In3GaAl2AsP5 (Cm) by DFT (PBEsol) => m$_{e}$* 0.11 m_e